Calculated properties

formula; symmetry; functional; result
CaCrO4; Cmcm; r2SCAN meta-GGA; "Bader volume averaged over Ca sites 12.2 Å3; Bader volume averaged over Cr sites 7.3 Å3; Bader volume averaged over O sites 17.6 Å3"
adamite-type cobalt hydroxyphosphate; -; r2SCAN+U; "Bader volume averaged over Co sites 10.0 Å3; Bader volume averaged over H sites 2.9 Å3; Bader volume averaged over P sites 2.8 Å3; Bader volume averaged over O sites 14.3 Å3"
Y2S; P-3m1, trigonal; r2SCAN+rVV10; "Bader volume averaged over Y sites 25.0 Å3; Bader volume averaged over S sites 26.7 Å3"
Cs2(O2)Br; C2/m, monoclinic; r2SCAN+rVV10; "Bader volume averaged over Cs sites 38.2 Å3; Bader volume averaged over Br sites 46.4 Å3; Bader volume averaged over O sites 16.8 Å3"
CsZnTiOF5; Imma, orthorhombic; r2SCAN meta-GGA; "Bader volume averaged over Cs sites 37.1 Å3; Bader volume averaged over Zn sites 8.5 Å3; Bader volume averaged over Ti sites 6.7 Å3; Bader volume averaged over O sites 15.2 Å3; Bader volume averaged over F sites 14.3 Å3"
Cs4NaHf3H2F19; P21/m, monoclinic; r2SCAN meta-GGA; "Bader volume averaged over Cs sites 36.0 Å3; Bader volume averaged over Na sites 7.8 Å3; Bader volume averaged over Hf sites 9.4 Å3; Bader volume averaged over H sites 0.9 Å3; Bader volume averaged over F sites 15.9 Å3"
Cs8As2Se; Immm, orthorhombic; r2SCAN+rVV10; "Bader volume averaged over Cs sites 39.0 Å3; Bader volume averaged over As sites 53.5 Å3; Bader volume averaged over Se sites 49.4 Å3"
MgAg14Ga; Amm2, orthorhombic; r2SCAN meta-GGA; "Bader volume averaged over Mg sites 6.1 Å3; Bader volume averaged over Ag sites 18.0 Å3; Bader volume averaged over Ga sites 17.8 Å3"
Sr2Pd4CuSn3; P-4m2; r2SCAN meta-GGA; "Bader volume averaged over Sr sites 19.3 Å3; Bader volume averaged over Pd sites 23.8 Å3; Bader volume averaged over Cu sites 17.1 Å3; Bader volume averaged over Sn sites 23.7 Å3"
CeHg2F8; I-42m, tetragonal; r2SCAN meta-GGA; "Bader volume averaged over Ce sites 14.5 Å3; Bader volume averaged over Hg sites 18.3 Å3; Bader volume averaged over F sites 14.7 Å3"
Ca2CoWO6; R3, rhombohedral; r2SCAN+U; "Bader volume averaged over Ca sites 11.8 Å3; Bader volume averaged over Co sites 8.9 Å3; Bader volume averaged over W sites 8.4 Å3; Bader volume averaged over O sites 12.9 Å3"
Ba5OSe4; I4, tetragonal; r2SCAN+rVV10; "Bader volume averaged over Ba sites 28.4 Å3; Bader volume averaged over O sites 23.0 Å3; Bader volume averaged over Se sites 41.9 Å3"